Nb2SnC MAX phase (P63/mmc): calculated and measured properties

Density. Calculations give 8.446 g/cm³ with DFT (PBEsol), 8.18 g/cm³ with DFT (PBE), 8.32 g/cm³ with r²SCAN+rVV10 and 8.26 g/cm³ with DFT (r2SCAN). Experiment gives 8.4 g/cm³.

Band gap. Calculations give 0.00 eV with r²SCAN+rVV10, 0.00 eV with WC, 0.00 eV with LAK, 0.00 eV with DFT (PBEsol), 0.00 eV with PW91, 0.00 eV with SCAN, 0.00 eV with AM05, 0.00 eV with DFT (LDA), 0.00 eV with DFT (r2SCAN), 0.00 eV with LDA (VWN), 0.00 eV with DFT (PBE) and 0.00 eV with PBE+SOC. In the lab it is 0 eV (a metal, no gap).

Resistivity at 300 K. Calculations give 15 μΩ cm with PBEsol + SOC, 18.06 μΩ cm with the Boltzmann equation for a metal (on r²SCAN's electron-phonon coupling, with PBEsol's spin-orbit correction), 18 μΩ cm with DFT (r2SCAN) and 14.76 μΩ cm with DFT (PBEsol). Measurements give 58 μΩ cm (300 K) and 57.7 μΩ cm (211 MAX phase, 300 K).